[r²SCAN+rVV10] layered hexagonal (held flat) AlN with Ti on 8.33% of the cation sites and C on 8.33% of the anion sites, stress-free, one quasi-random Al44Ti4C4N44 cell: effective coordination of Al atoms = 4.7, mean Al bond length = 1.956 Å, effective coordination of Ti atoms = 4.8, mean Ti bond length = 2.005 Å, effective coordination of N atoms = 4.7, mean N bond length = 1.957 Å
[r²SCAN+rVV10] BPSG dielectric containing three boron and two phosphorus atoms per 14 silicon atoms (represented by Si28B6P4O75), reaction P-O + H2S → P-SH + H-O of one molecule with one P-O bond, single bond site chosen for a low-lying transition state (P–O, 1.58 Å), P attacked with 4 O bonded, O leaving with 1 P and 1 Si bonded at 131° to the bond, at the transition state (remark: the glass is a bond-switching model; other bonds change too; the highest of 2 saddles; a higher saddle may lie on the way): Bader charge on the attacked P atom = 3.33 e, Bader charge q(O) of the leaving atom = -1.52 e, net atomic charge of the molecule's S from Bader analysis = -0.36 e, q_Bader(transferred H) = 0.69 e
[RPBE] F migration along a Σ3 [1-10](112) symmetric tilt boundary of bcc-Mo (remark: the same calculation in r2SCAN missed its lab check): Q = E_f + Em along [1-10] (E_f = 0 if no defect must form) = 0.81 eV, Q = E_f + Em along [11-1] (E_f = 0 if no defect must form) = 0.92 eV, minimum activation energy over directions, referenced to bulk diffusion = 0.10 eV, Ea,gb(min) − Ea,bulk + ΔE_seg = -0.62 eV
[PBEsol on r²SCAN geometries] CuAl2 in I4/mcm, Re migration by the vacancy mechanism, on Al's site, paired with a vacancy of Al (remark: the same calculation in r2SCAN missed its lab check): activation energy of diffusion at a fixed vacancy concentration = 1.08 eV
[hybrid DFT (HSE06)] SiO2 on 4H-SiC(1-100), O atom (bonded to 2 Si at 1.65 Å with an angle of 116°; bonded to the added Si; 1.6 Å into the amorphous SiO2 from the interface) at Si on C's site (charge 0; 0.2 Å into the amorphous SiO2 from the interface) in a stack (remark: one small model of the interface): IAO partial charge on O in the ground state = -0.88 e
[DFT (r2SCAN)] amorphous indium gallium oxide with an atomic In:Ga ratio of 1:5, Ga atom (bonded to 4 O; 3.84 Å from the defect) at interstitial H (charge +1; as a hydroxyl; nearest metals Ga at 2.5 Å, Ga at 2.6 Å, In at 2.7 Å, Ga at 3.2 Å and Ga at 3.4 Å) (remark: such values missed their lab check; a learned potential made the glass; includes a lasting rearrangement of the glass): ⁷¹Ga C_Q = -14.3 MHz, asymmetry ηQ of the quadrupole coupling tensor = 0.66
[HSE06 on r²SCAN geometries] amorphous gallium zinc oxide with an atomic Ga:Zn ratio of 1:1, Zn atom (with a share of the trapped electrons; neighbours O at 1.90 and 2.01 Å; nearest metal Zn at 2.38 Å; 1.88 Å from the defect) at an O vacancy (charge 0; the missing O was bonded to 4 Zn; nearest metals Zn at 1.8 Å, Zn at 1.8 Å, Zn at 1.9 Å, Zn at 3.0 Å and Ga at 3.3 Å) (remark: such values missed their lab check; a learned potential made the glass): ⁶⁷Zn quadrupole coupling C_Q (eQV_zz/h) = 42.5 MHz, asymmetry ηQ of the quadrupole coupling tensor = 0.71
[DFT-PBEsol] hydroxylated α-cristobalite SiO2(101) (single silanols, 4.9 OH/nm²), band of the Si-O stretch of O bonded to Ru and Si (one mode per cell) at the reacting site before the step O-Ru(EtCp)* + N2H4 → O-Ru(NHNH2)* + EtCpH (earlier: Ru(EtCp)(dmpd) binds at O-H and loses dmpd as Hdmpd; dmpd = 2,4-dimethylpentadienyl), lateral cell size 1.6 nm² (remark: not checked against measurements; another conformer than in r2SCAN+rVV10; rough, from few k-points): infrared intensity per cell, sum of the two in-plane polarizations = 73 km/mol
[HISS] F_O at a singly Hf-coordinated O dangling-bond site near the amorphous HfO2/1L-MoS2 interface, z = 2.0 Å into amorphous HfO2, with z = 0 at interface 1 (remark: one site in one model; not checked against measurements): passivation reaction energy (negative if exothermic) exchanging atoms with F2 molecules and O2 molecules (Fermi level at mid-gap of monolayer MoS2) = -3.85 eV
[r²SCAN molecular dynamics] Si0.5Ge0.5(100)-(2×1):H surface (initially one H per dimer atom) with HCl added at a coverage of 0.8 nm⁻², recoil ejection of H from the surface, 3.327 eV H recoil perpendicular to and away from the surface, site 0.41 Å below the outermost atom, 1 H–Ge surface bond, cell area 1.22 nm², 0 K, one run: mag. moment on the H (atomic spheres, 2.26 fs) = 0.00 μB, mag. moment on the H (atomic spheres, 5.26 fs) = 0.00 μB, mag. moment on the H (atomic spheres, 9.74 fs) = 0.33 μB, mag. moment on the H (atomic spheres, 16.1 fs) = 0.36 μB
[transition-state theory on PBEsol with r²SCAN+rVV10's prefactor] one Ti adatom on strained Cu(110) (εxx = εyy = +1.5%) (remark: not checked against measurements; the adatom is metastable, as it's lower once it enters or rearranges the surface; the prefactor is assumed, and may be tenfold off): Γex per path for adatom exchange with a surface atom at 25 °C = 3.3e+09 s⁻¹, Γex per path for adatom exchange with a surface atom at 100 °C = 1.3e+10 s⁻¹, Γex per path for adatom exchange with a surface atom at 250 °C = 5.8e+10 s⁻¹
[r²SCAN with HSE06 band edges + a polaron self-interaction correction] YAG (Y3Al5O12) in Ia-3d, strontium dopant on an aluminum site (Sr(Al)), lattice site of multiplicity 16 and Wyckoff letter a, bonded to 6 O, bond lengths averaging 1.92 Å (remark: a charge may not be stable; the host's gap may be too narrow; the carriers probably lie mostly on the host's atoms; this method missed its lab check): (0/−1) defect level above the top of the valence band = 1.35 eV, (0/−1) defect level below the bottom of the conduction band = 4.90 eV